| compound | space group | method | bulk modulus [GPa] |
|---|---|---|---|
| Mo₁₀Si₆C | P-31m, no. 162 | PET-OMat-S (machine-learned potential) | 232 |